Computed values

amorphous Ga-Zn oxide (Ga:Zn = 5:1), Ga atom (bonded to 4 O; 3.60 Å from the defect) at an O vacancy (charge +2; the missing O was bonded to 3 Ga; nearest metals Ga at 1.9 Å, Ga at 2.8 Å, Ga at 2.9 Å, Ga at 3.1 Å and Ga at 3.6 Å) / DFT-r2SCAN (remark: such values missed their lab check; a learned potential made the glass; includes a lasting rearrangement of the glass) / ⁷¹Ga C_Q -15.9 MHz / η (EFG) 0.61
non-crystalline In-Ga oxide of metal composition In:Ga = 1:5, Ga atom (bonded to 5 O at 1.84 to 2.28 Å), defect-free, quenched sample 7 / r²SCAN with semicore states (remark: such values missed their lab check; a learned potential made the glass) / ⁷¹Ga C_Q -27.7 MHz